First-principles data

According to rev-vdW-DF2, the band of the bend of OH bonded to Si (mixed with the Si-O stretch of OH bonded to Si; motion of the slab's own bonds; 2 modes per cell) at the reacting site after the step O-MoOCl3* + H → O-MoOCl2* + HCl (earlier: MoOCl4 binds at O-H and loses Cl as HCl) on alpha-cristobalite SiO₂ (101) surface carrying 4.9 × 10¹⁴ single silanols/cm² (1.6 nm² surface cell) (remark: such values missed their lab check in r2SCAN+rVV10; the product may have lower forms) has an intensity-weighted ⟨ν̃_harm⟩ of 893 cm^-1.
At the PBEsol level, the band of the antisymmetric N-H stretch of weakly hydrogen-bonded NH2 bonded to Si (one mode per cell) at the reacting site after the step N-HfCl3* + N2H4 → N-HfCl2(NHNH2)* + HCl (earlier: HfCl4 binds at N-H and loses Cl as HCl) on β-Si₃N₄(0001) with surface densities of 6.0 nm⁻² for NH₂ and 6.0 nm⁻² for NH (1.5 nm² surface cell) (remark: such values missed their lab check in r2SCAN+rVV10; the product may have lower forms) shows a harmonic vibrational frequency of 3482 cm^-1.
At the HSE06 at r2SCAN's lattice level, the (P_N + Fe_Ga) complex in GaN (charge -1, Cs symmetry, local vibrational mode: the 3rd highest of 3, in a phonon gap) (remark: its lab check passed, but had no case like this) shows a harmonic frequency of 452 cm^-1.